DFT results

We ran HSEsol on 4H-Ge (+3% [0001] uniaxial strain, lateral dimensions fixed) and found that its calculated lowest direct band-gap energy E_dir is 0.290 eV.